Calculated properties

Within DFT (LDA), a neutral Cu vacancy in CuZnO2 (space group P3m1) (36-atom cell, from the pure elements) is found to have a formation energy of 1.8 eV.

Within SevenNet-0+D3(BJ) (machine-learned potential), neutral H_i in In2GaN3 (space group P3m1, No. 156) (supercell size: 36 atoms, reference: pure elements) is found to have a formation energy of 0.2 eV.

Neutral v_Zr (site 1 of 3) in Zr6AlSiC4 (space group P-6m2, No. 187) (supercell size: 36 atoms, reference: pure elements) was studied in DFT-PBEsol, where its formation energy equals 6.3 eV.

Within MACE-MPA-0 (machine-learned potential), a neutral Ga vacancy in GaBSb2 (space group R3m) (28-atom cell, from the pure elements) is found to have a formation energy of 0.3 eV.

Within PET-OMAD-S (machine-learned potential), a neutral Cu vacancy (site 2 of 2) in Cu2InAlO4 (space group P2/m) (32-atom cell, from the pure elements) is found to have a formation energy of 1.1 eV.

Within DFT-PBE, neutral v_Te (site 1 of 5) in ordered Sb2Te2.5Se0.5 (space group P1, No. 1) (supercell size: 30 atoms, reference: pure elements) (remark: doubtful: it includes the strain energy of another functional's geometry) is found to have a formation energy of 1.0 eV.

Within DFT-r2SCAN, neutral Au_Cu (12-fold site) in AuCuSb (space group Pmm2, No. 25) (supercell size: 24 atoms, reference: pure elements) (remark: doubtful: it includes the strain energy of another functional's geometry) is found to have a formation energy of 0.1 eV.

Within DFT (LDA), neutral H_i in ordered Ge1.5Si1.5N4 (space group P3, No. 143) (supercell size: 28 atoms, reference: pure elements) (remark: doubtful: it includes the strain energy of another functional's geometry) is found to have a formation energy of 2.0 eV.

Neutral O_i in cubic perovskite SrSiO3 (supercell size: 40 atoms, reference: pure elements) was studied in DFT-PBEsol, where its formation energy equals 3.0 eV.

Neutral v_O in β-cristobalite SiO2 (space group I-42d, No. 122) (O-rich environment, 24 atoms per supercell) was studied in WC (remark: doubtful: it includes the strain energy of another functional's geometry), where its formation energy equals 5.0 eV.

Neutral v_As in CaAlAs (space group P3m1, No. 156) (supercell size: 27 atoms, reference: pure elements) was studied in vdW-DF-cx (remark: doubtful: it includes the strain energy of another functional's geometry), where its formation energy equals 2.4 eV.

Within MACE-MPA-0 (machine-learned potential), a neutral Se vacancy (site 3 of 3) in MoVSSe3 (space group P3m1) (24-atom cell, from the pure elements) (remark: doubtful: it includes the strain energy of another functional's geometry) is found to have a formation energy of 2.1 eV.

A neutral C vacancy in Ti2CN (space group P4/mmm) (32-atom cell, from the pure elements) was studied in DFT (LDA) (remark: doubtful: it includes the strain energy of another functional's geometry), where its formation energy equals 0.8 eV.

Neutral v_Ir in RuIr (space group P-6m2, No. 187) (Ru-rich environment, 36 atoms per supercell) was studied in DFT (LDA), where its formation energy equals 2.4 eV.

Within DFT-PBE, a neutral Si vacancy in SnSi2Ge3 (space group I-4m2) (30-atom cell, from the pure elements) (remark: doubtful: it includes the strain energy of another functional's geometry) is found to have a formation energy of 1.8 eV.

Within DFT-PBEsol, a neutral Ru-on-Si antisite in Ru2Si (space group Pnma) (24-atom cell, Ru-rich) is found to have a formation energy of 0.7 eV.

Neutral v_B (3-fold site) in B2NP (space group P3m1, No. 156) (supercell size: 36 atoms, reference: pure elements) was studied in DFT (LDA) (remark: doubtful: it includes the strain energy of another functional's geometry), where its formation energy equals -0.1 eV.

Neutral v_Ga in Li2RhGa (space group F-43m, No. 216) (supercell size: 32 atoms, reference: pure elements) was studied in DFT-PBEsol, where its formation energy equals 2.8 eV.

Within DFT-PBE, neutral O_i in MgCu2 (space group Fd-3m, No. 227) (Mg-rich environment, 24 atoms per supercell) is found to have a formation energy of -1.9 eV.

Neutral v_S (site 3 of 5) in Cd3Be3S5Se (space group P3m1, No. 156) (supercell size: 36 atoms, reference: pure elements) was studied in DFT-r2SCAN, where its formation energy equals 4.8 eV.

Within r2SCAN+D3(BJ)-ATM, neutral v_La in La2Al2I (space group P63/mmc, No. 194) (supercell size: 40 atoms, reference: pure elements) is found to have a formation energy of 3.0 eV.

Neutral Ag_In in double perovskite Cs2AgInBr6 (supercell size: 40 atoms, reference: pure elements) was studied in MS2 (remark: doubtful: it includes the strain energy of another functional's geometry), where its formation energy equals 2.7 eV.

Within DFT-PBEsol, a neutral Ge vacancy in GeSi7 (space group R3) (32-atom cell, Si-rich) is found to have a formation energy of 2.6 eV.

Within PET-OMAD-S (machine-learned potential), neutral Li_i in Hg2ZnTe3 (space group C2, No. 5) (supercell size: 24 atoms, reference: pure elements) is found to have a formation energy of -1.0 eV.